Q: What does rev-vdW-DF2 give for the reaction CH3N* → CH2N* + H* on Ir(111)?
A: The C-H bond length in the transition state (breaking bond) is 1.46 Å, the magnitude of the imaginary vibrational wavenumber at the saddle point, slab kept rigid is 660 cm-1, the Bader charge on the adsorbate in the transition state (net) is -0.40 e and the ΔE_ZPE‡ for the forward reaction is -0.14 eV.

Task: estimate the DFT (r2SCAN) result for Mg on Zn's site in wurtzite ZnO in P63mc (charge 0) (remark: such values missed their lab check).
Answer: initial-state O 1s core-level binding-energy shift relative to the perfect crystal, averaged over 4 atoms 2.0 Å from the defect center -0.26 eV, O 1s XPS binding energy shift from the pristine host (initial-state approximation, one atom 3.2 Å away from the defect center) 0.00 eV, initial-state O 1s core-level binding-energy shift relative to the perfect crystal, averaged over 2 atoms 3.8 Å from the defect center -0.01 eV and O 1s XPS binding energy shift from the pristine host (initial-state approximation, one atom 5.0 Å away from the defect center) 0.01 eV

Task: estimate the B2GP-PLYP-D3(BJ)//ωB97X-D3(BJ) result for the gas-phase dissociative ionization e⁻ + Rh(NH2) → Rh⁺ + NH2 + 2 e⁻ (remark: not checked against measurements; an atom's spin-orbit lowering may be too small).
Answer: thermochemical threshold at 0 K 9.89 eV

Q: What does RPBE give for Ag-segregated Cu(111)/Ru(0001) coincidence interface (0.72 nm² of interface per solute atom, supercell with 13:12 surface cells, rotation angle 16.1°, in-plane strains in Ru of -2.7% and -2.7%) (remark: the same calculation in r2SCAN missed its lab check; an idealized interface, with no sites tried inside the Ru; the conductor would break within itself first)?
A: The Rice-Wang strengthening energy per solute atom (positive = strengthening, negative = embrittling), solute remaining on the Ru surface is -0.39 eV.

Q: What does rev-vdW-DF2 give for MoOCl₄ on H/Mo(110) at an H precoverage of 5.3 atoms/nm² (surface cell area 1.12 nm²) (remark: an adsorbed state may be short-lived; it may split as it lands)?
A: The net Bader charge of the adsorbate is -2.17 e, the ΔΦ_ads is 0.57 eV and the highest adsorbate normal-mode frequency (harmonic approximation) is 481 cm-1.

Task: estimate the a collision-limit estimate on CCSD(T)//PBE0-D3(BJ) result for the gas-phase reaction TaO(OEt)3 → TaO(OEt)2 + OEt (remark: not checked against measurements).
Answer: log10(k∞,max/s⁻¹) at 200 °C -33.7, log10(k∞,max/s⁻¹) at 300 °C -24.3 and log10(k∞,max/s⁻¹) at 400 °C -17.7

Q: What does PBEsol on HSE06 geometries give for interstitial Ru in monoclinic HfO2 in P21/c (charge +1, spin 1/2, about Ci symmetry, nucleus: Ru with 4 O at 2.06 to 2.07 Å and 2 Hf at 2.52 Å, part of the defect and with the most spin)?
A: The local spin population from Voronoi analysis is 0.797 electrons.

Q: What does HSE06 at r2SCAN's lattice give for a nearest-neighbor P_{Si}–S_{O} pair in alpha-quartz O₂Si in No. 154 (charge -1, C1 symmetry, local vibrational mode: the highest of 2 found about its light atoms, mostly of atoms other than the defect's P, in a phonon gap) (remark: its lab check passed, but had no case like this; further local modes may be missing)?
A: The harmonic wavenumber is 990 cm-1.

Task: estimate the RPBE on rescaled rev-vdW-DF2 geometries result for inward diffusion of N at the Rh(111) surface (the most weakly bound atom of an adsorbed layer of 10.6 N atoms/nm² (6 per cell), with the others left on the surface, from its most stable site up to 2.15 Å deep to that 2.15 to 4.3 Å deep) (remark: not checked against measurements).
Answer: energy barrier for the entire pathway, neglecting zero-point vibrational energy 1.29 eV

Q: What does ωB97M-V//PBE0-D3(BJ) give for the gas-phase reaction RhCp(CO)(N2) → RhCp(N2) + CO (remark: not checked against measurements)?
A: The reaction enthalpy for bond cleavage at 298 K is 198.2 kJ/mol, the Gibbs free energy change of the reaction at 298 K and 1 bar is 147 kJ/mol, the Gibbs free energy change of the reaction at 500 K and 1 bar is 112 kJ/mol and the Gibbs free energy change of the reaction at 700 K and 1 bar is 77 kJ/mol.

Task: estimate the HSE06 on r2SCAN geometries result for an O atom (bonded to 4 In; 3.19 Å from the defect) at an O vacancy holding one H (charge +1; as H on metal; the missing O was bonded to 3 In; nearest metals In at 2.0 Å, In at 2.1 Å, In at 2.2 Å, In at 3.7 Å and In at 3.7 Å) in amorphous In-Ga-O with In:Ga = 3:1 (remark: such values missed their lab check; a learned potential made the glass).
Answer: oxygen-17 quadrupolar coupling C_Q -0.92 MHz

Q: What does HSE06 ΔSCF give for an N atom (bonded to 3 Si at 1.73 to 1.79 Å; 5.7 Å into the amorphous Si3N4 from the interface at the metal face (0001) of Al0.25Ga0.75N) in a stack of Si₃N₄ on polar Al₀.₂₅Ga₀.₇₅N surfaces (remark: atoms' shifts narrowly missed their lab check; one small model of the interface; includes this model's interface dipole)?
A: The nitrogen 1s binding energy minus its average over the interior of the Al₀.₂₅Ga₀.₇₅N is 0.37 eV.

Q: What does ωB97M-V//ωB97X-D3(BJ) give for the dissociative attachment of a free electron to NCl₂ (gas phase, products NCl⁻ and Cl) (remark: not checked against measurements)?
A: The thermochemical threshold at 0 K is 1.28 eV.

Q: What does ωB97M-V/SMD//B3LYP-D4 give for the oxidation of the Si–Si bond in the silicon cluster model SiH₂(OH)-SiH₃ by HO₂⁻ in aqueous solution (3 extra explicit H2O, [etchant] = 1 M, multistep oxidation pathway) (remark: this method missed its lab check)?
A: The maximum Gibbs energy rise from the reactants or any minimum to a later transition state at 25 °C is 27.7 kJ/mol, the log10 of the pseudo-first-order Eyring rate constant per bond in s⁻¹ at 25 °C and 1 mol/L etchant is 7.9 and the log10 of the bimolecular Eyring rate constant per bond (L mol⁻¹ s⁻¹, 25 °C, dilute limit) is 9.6.

Q: What does scalar-relativistic r2SCAN give for an isolated pair of neutral In and Hg atoms (lowest electronic state found)?
A: The gap from the lowest to the next electron configuration found with the atoms 1.5 Å apart is 0.15 eV, the gap from the lowest to the next electron configuration found with the atoms 1.6 Å apart is 0.57 eV, the gap from the lowest to the next electron configuration found with the atoms 2.4 Å apart is 0.86 eV, the gap from the lowest to the next electron configuration found with the atoms 2.6 Å apart is 0.62 eV and the gap from the lowest to the next electron configuration found with the atoms 2.8 Å apart is 0.43 eV.

Task: estimate the hybrid DFT (HSE06) result for the Fᵢ defect in tetragonal O₃PbTi in No. 99 (each chemical potential set to the energy per atom of the pure element) (remark: a lower state may be missing; not checked against measurements).
Answer: energy of defect formation with the Fermi level at the gap centre -0.75 eV, defect charge state q (EF at midgap) -1 e and charge-state -1 formation energy (EF at the VB maximum) 0.82 eV

Q: What does ωB97M-V/SMD//B3LYP-D4 give for the aqueous cleavage of the Ge-Ge bond of Ge(SiH3)2(OH)-GeH3 (a cluster model of SiGe) by F⁻ (3 further explicit waters, etchant at 1 mol/L, direct path with no adduct) (remark: this method missed its lab check; ωB97M-V's barriers for Ge and SiGe are far above those from measured etch rates)?
A: The maximum Gibbs energy rise from the reactants or any minimum to a later transition state at 25 °C is 131.3 kJ/mol, the log10 of the pseudo-first-order Eyring rate constant per bond in s⁻¹ at 25 °C and 1 mol/L etchant is -10.2 and the log10 of the bimolecular Eyring rate constant per bond (L mol⁻¹ s⁻¹, 25 °C, dilute limit) is -10.2.

Q: What does rev-vdW-DF2//r2SCAN+rVV10 give for an inhibitor layer of trichloro(propyl)silane (bound by Si(nPr)Cl3 + H* → SiC3H7Cl2* + HCl) on amorphous Al₂O₃ film surface with an areal OH density of 7.2/nm² (1.11 nm² supercell) (remark: r2SCAN+rVV10 missed its lab check on layers' densities and losses; one patch of a glass that a learned potential made; the slab has a lower form)?
A: The saturation coverage, until sites run out or further molecules gain over 0.8 eV less than the first is 2.7 molecules per nm².

Task: estimate the RPBE//rev-vdW-DF2 result for CH₃C(O)₂CHC(CH)O* → CH₃C(O)₂CC(CH)O* + H* on Ru(101̄5) (remark: not checked against measurements).
Answer: reaction energy at infinite separation of the adsorbed species -0.14 eV

Task: estimate the r2SCAN ΔSCF on HSE06 geometries result for an O atom (bonded to 3 Hf at 2.06 to 2.12 Å; 1.5 Å from the defect's centre; 5.9 Å into the amorphous HfO2 from the interface) at interstitial H (charge +1; 4.7 Å into the amorphous HfO2 from the interface) in a stack of amorphous HfO2 on amorphous Al2O3 (remark: atoms' shifts narrowly missed their lab check; one small model of the interface).
Answer: ΔEB(O 1s) referenced to the average line position inside the a-HfO₂ layer without the defect 0.29 eV

Q: What does DLPNO-CCSD(T)/CBS//B3LYP-D4 plus ωB97M-V/SMD solvation with no outer waters give for the aqueous-phase equilibrium with reactants [Cu(NH₂OH)(H₂O)₃]⁺ + NH₂OH and products [Cu(NH₂OH)₂(H₂O)]⁺ + 2 H₂O (ligand, in any protonation state: hydroxylamine) (remark: the same calculation in ωB97M-V/SMD missed its lab check; the method's mean absolute error on like measurements is 9.5 log units)?
A: The common logarithm of the equilibrium binding constant at 25 °C is 6.8.

Task: estimate the DD-r2SCAN result for the V_{Ga} defect in zinc-blende AsGa in No. 216 (μ_tot(q = -1) = 2 μB, μ_tot(q = -2) = 1 μB) (remark: such values missed their lab check).
Answer: photon energy of vertical emission on electron capture at charge -1, if radiative 0.65 eV and E_abs for hole photoemission to the valence band from q = -1 (vertical) 0.69 eV

Q: What does PBE0-D3(BJ)//ωB97X-D3(BJ) give for the gas-phase dissociative electron attachment e⁻ + Ru(allyl)2 → Ru(allyl) + allyl⁻ (remark: not checked against measurements; a ground state's spin is unsure)?
A: The thermochemical threshold at 0 K is 2.66 eV.

Q: What does CCSD(T)//ωB97X-D3(BJ) give for the formation of the GeCl(NH₂)⁺/Cl⁻ ion pair in electron collisions with free GeCl₂(NH₂) molecules (remark: not checked against measurements)?
A: The thermochemical threshold at 0 K is 7.89 eV.

Task: estimate the HSE06 on r2SCAN+rVV10 geometries result for a Pca2_1 Hf₀.₅Zr₀.₅O₂ (001) slab in vacuum (6 cation layers) (polar axis c, Hf and Zr in alternate planes, with 2 × (O replaced by NH) on each face per 26 Å² cell, faces named by its polarization as cut) (remark: not checked against measurements).
Answer: polymorph energy of the bulk from which the slab was cut, measured from the monoclinic (P21/c) bulk 67.1 meV per cation

Task: estimate the DLPNO-CCSD(T)/CBS//B3LYP-D4 plus ωB97M-V/SMD solvation result for the aqueous reaction Br2 + In(OH)2(AsH2)(H2O) → AsH2Br + InBr(OH)2(H2O) (undissociated molecules at 1 mol/L in pure water, no explicit solvent) (remark: checked against only a few measurements).
Answer: ΔG at 25 °C -204.7 kJ/mol

Q: What does LAK on r2SCAN geometries give for an O atom (bonded to 3 Ga; to 3 Ga and 1 Zn without the defect; 1.96 Å from the defect) at an O vacancy (charge +2; the missing O was bonded to 1 In, 1 Ga and 1 Zn; nearest metals Zn at 2.0 Å, Ga at 2.3 Å, In at 2.5 Å, Ga at 3.1 Å and Ga at 3.3 Å) in non-crystalline InGaZnO₄ (remark: such values missed their lab check; a learned potential made the glass)?
A: The oxygen-17 quadrupolar coupling C_Q is 3.32 MHz.

Task: estimate the transition-state theory on HSE06-D3(BJ)//r2SCAN+rVV10 result for the reaction O-H* + Ru(tmm)(CO)3 → O-Ru(CO)3(tmm·H)* (Ru(tmm)(CO)3 = tricarbonyl(trimethylenemethane)ruthenium) on hydroxylated m-ZrO₂(1̄11) with 4.5 × 10¹⁴ bridging OH/cm² (1.33 nm² surface unit cell, gas-phase pressure of 10 Pa) (remark: r2SCAN+rVV10 missed its lab check on sticking probabilities; a lower path may exist; with estimated vibrations).
Answer: activation energy of the reaction from the adsorbed state, from the local Arrhenius slope at 250 °C 1.03 eV, log10 of the surface reaction rate constant relative to the adsorbed state, k in s⁻¹, T = 250 °C 3.2, log10(k_rev/s⁻¹) at 250 °C 5.2 and log₁₀ of the forward reaction rate per surface site (s⁻¹) at 250 °C, back reaction ignored -2.6

Q: What does optB88-vdW//rev-vdW-DF2 give for adsorbed CH₃NH₂ on Si-terminated NbSi₂(101̄2) (remark: the same calculation in rev-vdW-DF2 missed its lab check; the surface itself rearranges)?
A: The adsorption energy (negative values indicate binding) is -1.07 eV and the formation energy referenced to gas-phase CH₄, NH₃ and H₂ is -0.04 eV.

Q: What does RPBE give for Al vacancy in CuAl in C2/m (cell with β = 125°) (remark: the same calculation in r2SCAN missed its lab check on diffusion in compounds; its lowest form is Cu vacancy plus Cu on Al's site; the path runs obliquely to this direction)?
A: The migration barrier along c is 0.95 eV, the defect formation energy plus migration barrier along the c axis, stoichiometric crystal at 300 °C is 1.63 eV and the migration barrier along the c axis relative to the lowest metastable state on the path is 0.82 eV.

Q: What does r2SCAN+rVV10 give for Br on Cl-saturated Si(100)-2×1 (one Cl per dimer atom) (0.85/nm² coverage) (remark: not checked against measurements; a bond of the surface opens)?
A: The E_ads (negative for stable adsorption) is -1.01 eV and the ΔE_ads relative to ½ Br₂(g) is 0.15 eV.

Q: What does LAK on r2SCAN geometries give for an O atom (bonded to 1 In and 3 Zn; 3.17 Å from the defect) at interstitial H (charge -1; as H on metal; nearest metals Zn at 1.7 Å, In at 1.9 Å, Zn at 2.7 Å, Ga at 2.9 Å and Zn at 3.4 Å) in amorphous In-Ga-Zn oxide (In:Ga:Zn = 1:1:2) (remark: such values missed their lab check; a learned potential made the glass; usually not the lowest form at this charge; includes a lasting rearrangement of the glass)?
A: The oxygen-17 quadrupolar coupling C_Q is 3.77 MHz.